When Sc2MgRh2 (Immm) is calculated with r2SCAN, the electrons per atom (filled shells, Sc 3d) is 1.8, the band centre from the Fermi level (filled shells, Sc 3d) is -2.16 eV, the electrons per atom (filled shells, Rh 4d) is 8.6 and the band centre from the Fermi level (filled shells, Rh 4d) is -2.53 eV. We ran r2SCAN on NaAuF5 (P-1) and found that its electrons per atom (filled shells, Au 5d) is 8.3, its band centre from the valence band top (filled shells, Au 5d) is -3.95 eV, its electrons per atom (filled shells, F 2p) is 5.5 and its band centre from the valence band top (filled shells, F 2p) is -2.60 eV. When Pb3CrLa5 (P-62m) is calculated with r2SCAN, the electrons per atom (filled shells, Pb 6s) is 1.5, the band centre from the Fermi level (filled shells, Pb 6s) is -8.38 eV, the electrons per atom (filled shells, Pb 6p) is 2.9 and the band centre from the Fermi level (filled shells, Pb 6p) is -1.61 eV. We ran r2SCAN on MoW2Nb8 (C2/m) and found that its electrons per atom (filled shells, Nb 4d) is 4.2, its band centre from the Fermi level (filled shells, Nb 4d) is -1.85 eV, its electrons per atom (filled shells, W 5d) is 4.9, its band centre from the Fermi level (filled shells, W 5d) is -1.96 eV, its electrons per atom (filled shells, Mo 4d) is 5.3 and its band centre from the Fermi level (filled shells, Mo 4d) is -1.86 eV. We ran r2SCAN on CoTi6Ge2 (P-62m) and found that its electrons per atom (filled shells, Ti 3d) is 2.9, its band centre from the Fermi level (filled shells, Ti 3d) is -1.44 eV, its electrons per atom (filled shells, Co 3d) is 7.9, its band centre from the Fermi level (filled shells, Co 3d) is -2.30 eV, its electrons per atom (filled shells, Ge 4s) is 1.4 and its band centre from the Fermi level (filled shells, Ge 4s) is -9.04 eV. When IrNiF6 (P-31c) is calculated with r2SCAN+U, the electrons per atom (filled shells, Ni 3d) is 8.1, the band centre from the valence band top (filled shells, Ni 3d) is -3.19 eV, the electrons per atom (filled shells, Ir 5d) is 6.4, the band centre from the valence band top (filled shells, Ir 5d) is -3.21 eV, the electrons per atom (filled shells, F 2p) is 5.6 and the band centre from the valence band top (filled shells, F 2p) is -4.78 eV. We ran r2SCAN on GaCo3N (Pm-3m) and found that its electrons per atom (filled shells, Co 3d) is 7.8, its band centre from the Fermi level (filled shells, Co 3d) is -2.40 eV, its electrons per atom (filled shells, Ga 4s) is 1.3, its band centre from the Fermi level (filled shells, Ga 4s) is -8.10 eV, its electrons per atom (filled shells, Ga 4p) is 2.4 and its band centre from the Fermi level (filled shells, Ga 4p) is -4.26 eV. When V2PtC (P63/mmc) is calculated with r2SCAN, the electrons per atom (filled shells, V 3d) is 3.8, the band centre from the Fermi level (filled shells, V 3d) is -2.80 eV, the electrons per atom (filled shells, Pt 5d) is 8.9, the band centre from the Fermi level (filled shells, Pt 5d) is -3.92 eV, the electrons per atom (filled shells, C 2p) is 3.3 and the band centre from the Fermi level (filled shells, C 2p) is -4.75 eV.